Computed values

Within DD-PBE0 on r2SCAN geometries, an Ni atom dissolved interstitially in amorphous Y$_2$Si$_2$O$_7$ (charge +1, Fermi level at mid-gap, mean over cells' lowest sites) (remark: not checked against measurements; a learned potential made the glass) is found to have a solution energy (against a free Ni atom) of -2.82 eV.
the dissociation of adsorbed SiI into adsorbed I and Si on the Co/Si-terminated CoSi$_2$(110) surface was studied in harmonic transition-state theory on optB88-vdW//rev-vdW-DF2 (remark: the same calculation in rev-vdW-DF2 missed its lab check on barriers), where its log10 of the forward rate constant in s⁻¹ (200 °C) equals 9.0, its log10 of the forward rate constant in s⁻¹ (300 °C) equals 9.7, its log10 of the forward rate constant in s⁻¹ (400 °C) equals 10.1 and its log10 of the backward rate constant in s⁻¹ (300 °C, per site at unit coverages) equals 9.6.
Mn$_\text{Li}$ in rhombohedral LiNbO$_3$ (R3c, no. 161) was studied in DD-RSH-CAM (remark: this method missed its lab check on levels), where its emission width at 300 K (electron capture at charge +2) equals 0.89 eV.
Within r2SCAN+rVV10//rev-vdW-DF2, Rh(CH$_2$CHCH$_2$)(CO)$_2$_ads on rhodium (100) (remark: the same calculation in rev-vdW-DF2 missed its lab check on binding energies) is found to have a harmonic free energy of adsorption at 10 Pa (200 °C) of -2.95 eV, a harmonic free energy of adsorption at 10 Pa (300 °C) of -2.65 eV and a harmonic free energy of adsorption at 10 Pa (400 °C) of -2.35 eV.
Within LAK on r2SCAN geometries, an O atom (bonded to 2 In, 1 Ga and 1 Zn; 3.57 Å from the defect) at an O vacancy with two H 2.1 and 4.1 Å away (charge +2; as one H on metal and a hydroxyl; the missing O was bonded to 1 In and 2 Ga; the metals nearest to the vacant site are Ga at 2.4 Å, In at 2.5 Å, Ga at 2.6 Å, In at 3.2 Å and In at 3.3 Å) in a-In–Ga–Zn–O with cation ratio In:Ga:Zn = 3:2:1 (remark: such values missed their lab check; a learned potential made the glass) is found to have a quadrupole coupling C_Q of ¹⁷O of 1.28 MHz.
Within LAK ΔSCF on r2SCAN geometries, an In atom (neighbours O at 2.07, 2.10, 2.14, 2.25 and 2.31 Å; nearest metal Ga at 3.28 Å; 3.21 Å from the defect) at an O vacancy (charge +2; the missing O was bonded to 3 In; nearest metals In at 2.7 Å, In at 2.7 Å, Ga at 2.8 Å, In at 2.9 Å and In at 3.2 Å) in amorphous In-Ga-O with In:Ga = 1:1 (remark: not checked against measurements; a learned potential made the glass; without the cell's charged background, about 0.2 eV higher per unit of positive charge) is found to have a core-level In 3d binding-energy shift (relative to its element's mean in the defect-free film) of 0.66 eV.
The reaction Ti-O + NH3 → Ti-NH2 + H-O of one molecule with one Ti-O bond in SrTiO$_3$ glass (at one 1.77 Å bond picked for a low transition state, with the attacked Ti bonded to 5 O, and the leaving O to 1 Ti and 3 Sr at angles of 91°, 100° and 147° to the bond, with the molecule beside it, before it reacts) was studied in r2SCAN+rVV10 (remark: a learned potential made the glass; other bonds change too), where its distance from the attacked Ti to the leaving O equals 1.85 Å, its distance from the attacked Ti to the molecule's N equals 2.82 Å, its distance from the molecule's N to the transferred H equals 1.02 Å and its distance from the leaving O to the transferred H equals 2.25 Å.
Si$_\text{P}$ in InP (charge 0, spin 1/2, about Cs symmetry, nucleus: In with 3 P at 2.55 to 2.59 Å and 1 Si at 2.56 Å, 2.56 Å from the atom with the most spin, mean of 2 alike) was studied in DD-PBE0 on HSE06 geometries (remark: sensitive to the k-mesh; the isotropic part lacks core polarization), where its isotropic ¹¹⁵In hyperfine coupling a equals -41.7 MHz and its axial ¹¹⁵In hyperfine coupling b (A∥ = a + 2b) equals 8.35 MHz.
An In atom (neighbours O at 2.14, 2.14, 2.20, 2.22 and 2.31 Å; nearest metal Zn at 3.06 Å; 2.12 Å from the defect) at an O vacancy with one H 4.3 Å away (charge 0; as H on metal; the missing O was bonded to 3 Ga; the metals nearest to the vacant site are Ga at 1.7 Å, Zn at 2.0 Å, In at 2.1 Å, Ga at 3.1 Å and Zn at 3.4 Å) in a-In–Ga–Zn–O with cation ratio In:Ga:Zn = 1:4:1 was studied in LAK on r2SCAN geometries (remark: a learned potential made the glass; this form is never the stable one in HSE06), where its net s spin on the atom (in its PAW sphere) equals 0.030 electrons, its net p spin on the atom (in its PAW sphere) equals 0.032 electrons and its net d spin on the atom (in its PAW sphere) equals 0.011 electrons.
wurtzite CdSe (P63mc) with I on 6.25% of the Se sites (1.1×10²¹ cm⁻³) (periodic array of neutral dopants, at the undoped r2SCAN+rVV10 lattice, no spin-orbit coupling) was studied in HSE06 on r2SCAN geometries (remark: this method missed its lab check), where its calculated change in the band gap (undoped host with as many electrons in jellium) equals -0.128 eV, its rise of the absorption edge (undoped host with as many electrons in jellium) equals 1.534 eV, its optical effective mass (undoped host with as many electrons in jellium) equals 0.433 m_e and its unscreened plasma energy (undoped host with as many electrons in jellium) equals 1.87 eV.
Within RPBE//rev-vdW-DF2, cleavage of hydrogen from surface-bound CH$_2$CN, with CHCN and H both staying adsorbed, on NiAl(100) terminated by aluminum (remark: not checked against measurements) is found to have a reaction energy (each species adsorbed separately) of 0.23 eV.
Within hybrid DFT (HSE06), Br on O's site in monoclinic HfO2 (P21/c) (charge +2, spin 1/2, on the O site with 3 Hf at a mean 2.08 Å, about C1 symmetry, nucleus: Br with 2 O at 2.34 to 2.55 Å and 4 Hf at 2.52 to 3.00 Å, part of the defect, 2.34 Å from the atom with the most spin) (remark: this charge is never the stable one; the isotropic part lacks core polarization) is found to have an isotropic ⁷⁹Br hyperfine coupling a of 194 MHz and an axial ⁷⁹Br hyperfine coupling b (A∥ = a + 2b) of 300 MHz.
CH$_3$OH* dissociation into CH$_2$OH* + H* on the Mo(110) surface at an acac coverage of 2.3 nm⁻² (1.75 nm² cell, acac: acetylacetonate) was studied in RPBE//rev-vdW-DF2 (remark: the layer has a lower arrangement that the search missed; the barrier may be too high, as the path starts above the reactants' lowest state), where its activation barrier from the adsorbed reactant equals 1.21 eV and its reverse activation barrier from the separately adsorbed products equals 1.00 eV.
I migration by the interstitial mechanism in Ni2Al3 (P-3m1) (at rest I takes a site of Al and pushes that atom out, in the slowest direction, within the (001) plane) was studied in r2SCAN+rVV10 + harmonic transition-state theory on rescaled r2SCAN geometries and vibrations (remark: not checked against measurements; the lowest interstitial has a host atom off its site, which may take a high barrier to reach; in the undisturbed crystal it would dissolve less, bind to vacancies much more strongly and perhaps move faster; one saddle of the network is mostly a move of host atoms, with an assumed prefactor; most of the impurity would be trapped at vacancies, so a measured diffusivity would be lower; reaching this path from the most stable site may cost more), where its log10 of the diffusivity in m²/s (100 °C) equals -28.3, its log10 of the diffusivity in m²/s (400 °C) equals -18.8, its log10 of the diffusivity in m²/s (800 °C) equals -14.5, its activation energy of diffusion (Arrhenius slope at 400 °C) equals 1.57 eV and its log10 of the diffusion prefactor D0 in m²/s (400 °C) equals -7.1.
The reaction Y* + 3 F* + CH4(g) → YF2(CH3)(g) + HF(g) at the added Y atom (originally bonded to 6 F) on (010) surface of YF$_3$ with one extra YF$_3$ unit (1.66 nm² cell) was studied in rev-vdW-DF2//r2SCAN+rVV10 (remark: r2SCAN+rVV10 missed its lab check on which materials etch), where its overall reaction energy per atom removed equals 5.67 eV.
Within DFT-PBEsol, O diffusion in bulk hcp Ti (remark: the same calculation in r2SCAN missed its lab check) is found to have an energy of the substitutional O above the most stable state of O there of 2.24 eV and an energy of the interstitial O above the most stable state of O there of 0.00 eV.
Within HSE06//r2SCAN+rVV10, an isolated Pt adatom on a 1T-HfS$_2$ monolayer (remark: the same calculation in r2SCAN+rVV10 missed its lab check on barriers) is found to have a hopping diffusion barrier in the easiest direction of 0.641 eV.
Ag on Zn's site next to Si on Zn's site in wurtzite ZnO (P63mc) (charge +1, C1 symmetry, local vibrational mode: the 3rd highest of 5) was studied in DFT (r2SCAN) (remark: its lab check passed, but had no case like this), where its isotope shift of the harmonic wavenumber (³⁰Si in place of ²⁸Si at the defect's Si) equals -12.0 cm-1 and its isotope shift of the harmonic wavenumber (¹⁸O in place of ¹⁶O at an O 1.67 Å from the defect's Si) equals -9.7 cm-1.
Within transition-state theory on RPBE, Sn/Ni(100) (single adatom) (remark: the same calculation in r2SCAN+rVV10 missed its lab check on barriers) is found to have a rate per path of hopping in the easiest direction (25 °C) of 57000 s⁻¹, a rate per path of hopping in the easiest direction (100 °C) of 1.9e+06 s⁻¹, a rate per path of hopping in the easiest direction (250 °C) of 1e+08 s⁻¹ and a rate per path of hopping in the easiest direction (400 °C) of 9.2e+08 s⁻¹.
The 11 O atoms (those within 4 Å of the defect) at an O vacancy (charge +2; the missing O was bonded to 4 In; nearest metals In at 2.0 Å, In at 2.3 Å, In at 2.5 Å, In at 2.6 Å and In at 3.1 Å) in amorphous In-Ga-Zn oxide (In:Ga:Zn = 4:1:1) was studied in DFT (r2SCAN) (remark: not checked against measurements; a learned potential made the glass; includes a lasting rearrangement of the glass; without the cell's charged background, about 0.2 eV higher per unit of positive charge), where its mean initial-state O 1s binding-energy shift (relative to the same atoms without the defect) equals 0.24 eV.
Cd-substituted wurtzite ZnS (8.33% cation-site substitution) (stress-free, one quasi-random Zn44Cd4S48 cell, uniform polarization reversal through the layered hexagonal structure) was studied in DFT-PBEsol (remark: the same calculation in r2SCAN+rVV10 missed its lab check; real films switch at far lower fields), where its intrinsic coercive field from the path's steepest slope (forward) equals 38.0 MV/cm and its intrinsic coercive field from the path's steepest slope (backward) equals 38.0 MV/cm.
gaseous TeH(NMe2) (name: (dimethylamido)hydridotellurium) was studied in G0W0@ωB97X-D3(BJ)//ωB97X-D3(BJ), where its binding energy of occupied level 1 (counted from the highest, with levels of like energy grouped) equals 8.3 eV.
Within LAK on r2SCAN geometries, an O atom (bonded to 1 In, 1 Ga and 2 Zn; 3.35 Å from the defect) at an O vacancy (charge 0; the missing O was bonded to 1 In, 1 Ga and 1 Zn; nearest metals Ga at 1.6 Å, Zn at 1.6 Å, In at 1.9 Å, Ga at 3.5 Å and Ga at 3.6 Å) in InGaZnO$_4$ quenched into the amorphous state at 3 K ps⁻¹ (remark: such values missed their lab check; a learned potential made the glass) is found to have a quadrupole coupling C_Q of ¹⁷O of 2.39 MHz.
Li-Ta codoped zincblende GaN with 8.33% and 8.33% of the cations replaced, respectively (stress-free, one quasi-random Ga40Li4Ta4N48 cell) was studied in r2SCAN+rVV10, where its mean Bader charge of Ga equals 1.64 e, its mean Bader charge of Ta equals 2.48 e, its mean Bader charge of Li equals 0.87 e and its mean Bader charge of N equals -1.65 e.
An O atom (bonded to 4 In; 3.20 Å from the defect) at an O vacancy holding two H (charge +2; as one H on metal and a hydroxyl; the missing O was bonded to 2 In and 1 Zn; nearest metals Zn at 1.9 Å, In at 2.3 Å, In at 2.5 Å, Zn at 2.7 Å and In at 3.4 Å) in amorphous In-Zn-O with In:Zn = 5:1 was studied in HSE06 on r2SCAN geometries (remark: such values missed their lab check; a learned potential made the glass), where its quadrupole coupling C_Q of ¹⁷O equals 2.46 MHz.
lanthanum-doped ZrO$_2$, antipolar orthorhombic phase (Pbca), 6.25% of cation sites doped, 1.56% of oxygen sites vacant as compensation (clamped to the polar phase's (001) plane at +2% biaxial strain, in its own lowest orientation, one quasi-random Zr30La2O63 cell) was studied in DFT (LDA) (remark: not checked against measurements), where its shortest edge of the pseudocubic cell equals 4.936 Å, its middle edge of the pseudocubic cell equals 5.142 Å and its longest edge of the pseudocubic cell equals 5.344 Å.
Within r2SCAN+rVV10, aniline adsorbed on AlN(10-10), with one NH2 on each top Al and one H on each top N (coverage 1.08 per nm², intact) is found to have a net Bader charge on the adsorbate of -0.03 e and a vacuum level shift on adsorption of 0.26 eV.
The reaction O-H* + O-Ta(NtBu)(NMe2)2* → (O)2Ta(NtBu)(NMe2)* + HNMe2 (later ligand exchange; following O-H* + Ta(NtBu)(NMe2)3 → O-Ta(NtBu)(NMe2)2* + HNMe2; the grafted Ta is bonded to one O of the surface) on amorphous SiO$_2$ with 4.1 × 10¹⁴ OH groups/cm² (1.45 nm² cell) was studied in HSE06-D3(BJ)//r2SCAN+rVV10 (remark: r2SCAN+rVV10 missed its lab check on barriers; may be largely strain; one patch of a glass that a learned potential made), where its activation barrier equals 0.46 eV, its reverse barrier (from the adsorbed products) equals 0.74 eV and its overall barrier (largest rise from any state to a later one, desorption included) equals 0.71 eV.
A Ga atom (neighbours O at 1.83, 1.84 and 1.90 Å; H at 1.61 Å; nearest metal Zn at 2.99 Å; 1.61 Å from the defect) at an O vacancy holding one H (charge +1; as H on metal; the missing O was bonded to 2 Ga and 2 Zn; nearest metals Zn at 1.8 Å, Ga at 1.9 Å, Ga at 2.4 Å, Zn at 2.4 Å and Ga at 3.5 Å) in a-In–Ga–Zn–O with cation ratio In:Ga:Zn = 1:3:6 was studied in LAK ΔSCF on r2SCAN geometries (remark: not checked against measurements; a learned potential made the glass; without the cell's charged background, about 0.2 eV higher per unit of positive charge), where its core-level Ga 2p binding-energy shift (relative to its element's mean in the defect-free film) equals 0.56 eV.
Within transition-state theory on RPBE//r2SCAN+rVV10, the reaction PCl2* → PCl* + Cl* (decomposition of an adsorbed fragment; the group's Cl moves to a surface Ge atom that is two bonds from its site, and its P atom bonds to a surface Ge atom that is bonded to its site) at neighbouring atoms of two dimers in one row (Ge-PCl2 and Ge-Cl) on clean Ge(001)-(2×1) apart from the reaction site (2.56 nm² cell) (remark: r2SCAN+rVV10 missed its lab check on barriers; a spin crossing wasn't calculated) is found to have a log10 of the rate constant of crossing the barrier in s⁻¹ (300 °C) of 7.3, a log10 of the rate constant of crossing the barrier in s⁻¹ (400 °C) of 8.1 and a log10 of the rate constant of crossing the barrier in s⁻¹ (500 °C) of 8.7.
Within r2SCAN+rVV10, the reaction O-H* + Ga(NEt2)3 → O-Ga(NEt2)2* + HNEt2 (first ligand exchange) on hydroxyl-covered β-Ga$_2$O$_3$(010) surface bearing 5.8 terminal and 5.8 bridging OH groups nm⁻² (1.37 nm² cell) (remark: other bonds change too) is found to have a length of the new Ga-O bond in the product of 1.86 Å.
a short-circuited RuAl(110)/Hf$_{0.5}$Zr$_{0.5}$O$_2$(001)/RuAl(110) capacitor with a ferroelectric Pca2_1 film (10 cation planes thick, ordered alloy, CsCl-type RuAl strained to fit the film, abrupt single-domain model, polarization counted from cubic fluorite) was studied in r2SCAN+rVV10 (remark: not checked against measurements), where its out-of-plane electric field in the film (negative if it opposes the polarization) equals 0.2 MV/cm.